DFT results

crystal & space group & system & functional & result \\
\hline
LiAg2Cl6 & P21/c & - & r2SCAN+rVV10 & DOS(E$_F$) 0.49 per eV per atom \\
Rh$_2$K$_2$GeO$_6$ & No. 12 & - & DFT-r2SCAN & ⟨q$_{Bader}$⟩(K) 0.85 e; ⟨q$_{Bader}$⟩(Rh) 1.32 e; ⟨q$_{Bader}$⟩(Ge) 2.38 e; ⟨q$_{Bader}$⟩(O) -1.12 e \\
Al$_2$GaPt$_4$La & No. 166 & - & DFT-r2SCAN & EFG tensor eigenvalue V$_{zz}$ for La -4.10 ×10²¹ V/m²; La quadrupolar asymmetry parameter η$_Q$ 0.00; absolute value of the nuclear quadrupole coupling constant of lanthanum 20.4 MHz; max. NQR freq. (La) 4.38 MHz; EFG tensor eigenvalue V$_{zz}$ for Ga 0.73 ×10²¹ V/m²; Ga quadrupolar asymmetry parameter η$_Q$ 0.00 \\
Ag$_2$Rh$_3$Ba$_8$ & No. 12 & - & DFT-r2SCAN & magnetic moment per atom 0.05 μB per atom \\
Y2PtSi3 & Fmmm & - & DFT-r2SCAN & L* 74; CIE 1976 a* coordinate 0.00; b* 1; metric chroma C*$_{ab}$ 1 \\
InSrNaF$_6$ & No. 163 & - & DFT-r2SCAN & electron effective mass m$_n$* (density of states) 0.62 m0; conduction band effective density of states N$_c$ at room temperature 1.2e+19 per cm³; energy difference between the first and second conduction bands 0.99 eV; hole eff. mass 27 m0; density-of-states mass m$_d$* for holes 41 m0; N$_V$ (300 K) 6.6e+21 per cm³ \\
AlIrMnHf & No. 119 & - & DFT-r2SCAN & magnetic moment per atom 0.00 μB per atom \\
ZnTiSnP$_3$O$_{12}$ & No. 161 & 119Sn Mössbauer parameters & DFT-r2SCAN & isomer shift at Sn nuclei (CaSnO$_3$ or SnO$_2$ standard) -0.26 mm/s; tin quadrupole splitting Δ -0.05 mm/s; EFG tensor eigenvalue V$_{zz}$ for Sn 0.63 ×10²¹ V/m²; Sn quadrupolar asymmetry parameter η$_Q$ 0.00 \\
Ti$_2$AgS$_4$ & No. 12 & - & DFT-r2SCAN & ⟨q$_{Bader}$⟩(Ag) 0.55 e; ⟨q$_{Bader}$⟩(Ti) 1.79 e; ⟨q$_{Bader}$⟩(S) -1.03 e \\
K2AlP2S7 & C2/m & - & r2SCAN+rVV10 & convex hull distance ΔE$_{hull}$ 0.0 meV atom⁻¹; E$_{coh}$ 3.79 eV atom⁻¹; theoretical density 2.24 g/cc \\
Zn$_2$IrMg$_2$ & No. 15 & - & DFT-r2SCAN & formation energy from the elements -0.29 eV atom⁻¹ \\
Cu$_2$Mg$_2$SrGe$_2$ & No. 166 & - & DFT-HSE06 & calculated band gap 0.00 eV \\
Zn$_4$Ca$_2$Ge$_3$Si & No. 115 & - & DFT-r2SCAN & reflectance at 450 nm 57 %; reflectance at 550 nm 49 %; reflectance at 633 nm 46 %; reflectance at 650 nm 46 % \\
Tb2Ni2In & P4/mbm & - & DFT-r2SCAN & Tb 5d electron count per atom (filled states) 2.3; band center ε_5d − E$_F$ of occupied Tb states -2.23 eV; Ni 3d electron count per atom (filled states) 8.9; band center ε_3d − E$_F$ of occupied Ni states -1.75 eV; In 5s electron count per atom (filled states) 1.2; band center ε_5s − E$_F$ of occupied In states -5.95 eV \\
Th2Ni17-type Ni$_{17}$Gd$_2$ & - & - & DFT-r2SCAN & d$_{NN}$(Ni–Ni) 2.32 Å; minimum gadolinium–nickel bond distance d$_{min}$ 2.81 Å \\
Ni5In & Cmmm & - & DFT-r2SCAN & elastic stiffness C11 251 GPa; elastic stiffness C12 149 GPa; elastic stiffness C13 150 GPa; elastic stiffness C22 235 GPa; elastic stiffness C23 154 GPa; elastic stiffness C33 242 GPa \\
Sn$_3$CuPt$_{12}$ & No. 123 & - & DFT-r2SCAN & Pt 5d electron count per atom (filled states) 9.0; band center ε_5d − E$_F$ of occupied Pt states -3.34 eV; Cu 3d electron count per atom (filled states) 9.8; band center ε_3d − E$_F$ of occupied Cu states -1.92 eV; Sn 5s electron count per atom (filled states) 1.4; band center ε_5s − E$_F$ of occupied Sn states -8.08 eV \\
Mn2CuSnGe & Pmma & - & DFT-r2SCAN & Sn 5p electron count per atom (filled states) 3.0; band center ε_5p − E$_F$ of occupied Sn states -3.54 eV; Ge 4s electron count per atom (filled states) 1.6; band center ε_4s − E$_F$ of occupied Ge states -9.01 eV; Ge 4p electron count per atom (filled states) 3.2; band center ε_4p − E$_F$ of occupied Ge states -3.44 eV \\
NaMn2Cr3S8 & R3m & - & DFT-r2SCAN & electron effective mass m$_n$* (density of states) 0.75 m0; conduction band effective density of states N$_c$ at room temperature 1.6e+19 per cm³; energy distance to the next-lowest conduction band with the same spin orientation 0.76 eV; E$_{CBM}$(opposite spin) − E$_{CBM}$ 0.90 eV; hole eff. mass 0.75 m0; density-of-states mass m$_d$* for holes 0.60 m0 \\
In$_3$Sc$_5$ & No. 193 & - & DFT-r2SCAN & theoretical density 4.95 g/cc \\
Y3Sc4S8 & C2/m & - & DFT-r2SCAN & σ$_{abs}$/V for a small spherical nanoparticle in water at λ = 400–700 nm 23 μm²/μm³; σ$_{abs}$/V for a small spherical nanoparticle in water at λ = 700–1350 nm 26 μm²/μm³ \\
Sr$_2$CoSe$_3$O$_9$ & No. 2 & - & r2SCAN+U & effective mass of electrons 35.00 m0 \\
MnNiCuTe$_3$ & No. 11 & - & r2SCAN+rVV10 & magnetic moment per atom 0.46 μB per atom \\
C$_{12}$H$_{19}$Cl$_2$N$_3$OPd & No. 2 & - & DFT-HSE06 & calculated direct gap E$_g$^dir 4.24 eV; calculated band-gap energy (incl. SOC) 4.12 eV \\
AgNdAs$_2$ & No. 129 & - & DFT-r2SCAN & ⟨q$_{Bader}$⟩(Nd) 1.64 e; ⟨q$_{Bader}$⟩(Ag) 0.02 e; ⟨q$_{Bader}$⟩(As) -0.83 e \\
VTaCu$_6$Se$_8$ & No. 115 & - & DFT-r2SCAN & incompressibility 39 GPa \\
Y$_2$Te$_5$ & No. 63 & - & r2SCAN+rVV10 & reflectance at 450 nm 35 %; reflectance at 550 nm 28 %; reflectance at 633 nm 53 %; reflectance at 650 nm 56 % \\
Ir$_2$Ba$_3$O$_7$ & No. 139 & - & DFT-HSE06 & calculated band gap 0.00 eV \\
ZnPbNa$_2$F$_8$ & No. 65 & - & DFT-r2SCAN & calculated band gap 2.61 eV \\
AuFeY$_2$ & No. 123 & - & DFT-r2SCAN & L* 72; CIE 1976 a* coordinate 2; b* 7; metric chroma C*$_{ab}$ 7 \\
NpRhPr$_2$O$_8$ & No. 2 & - & DFT-r2SCAN & site-projected moment m(Rh), neglecting 4f moments 0.52 μ_B; site-projected moment m(Np), neglecting 4f moments -1.01 μ_B \\
Y$_2$GeCl$_2$ & No. 164 & - & r2SCAN+rVV10 shifted to the HSE06 gap & calculated E$_{onset}$ − E$_g$ 0.54 eV; direct-transition absorption onset at α = 10 × 10⁴ cm⁻¹ 1.06 eV; absorption coefficient at 589 nm from direct transitions 38 per μm; ideal solar cell efficiency for a 0.5 μm thick absorber with direct absorption only 8.4 % \\